DFT results

r2SCAN gives ZrCuSi (Pnma) a formation energy of -0.71 eV per atom.
r2SCAN gives KMgBi (P4/nmm) a formation energy of -0.63 eV per atom.
r2SCAN predicts that monoclinic Cd1 Cu2 S1 Se3 Si1 (Cm, No. 8) has a density of 5.18 g/cm³, an energy above competing phases of 7 meV/atom and a cohesive energy of 3.52 eV/atom.
r²SCAN+rVV10 gives Ga3AsS3 (Cm) a net magnetic moment of 0.00 μB per atom.
r2SCAN predicts that the orthorhombic Ge2 Ni1 Y1(131) surface (Cmcm, No. 63) (no spin) has a work function of 4.10 eV.
HSE06 gives orthorhombic Gd7 Pt2 Te2 (Imm2, No. 44) a calculated band gap of 0.00 eV.
r2SCAN predicts that the orthorhombic Cu1 Hf1 Ir1(031) surface (Imma, No. 74) has a surface energy of 2.27 J/m².
r²SCAN+D4 gives rhombohedral Sb4 Se3 (R-3m, No. 166) a volume of 28.7 Å³ per atom.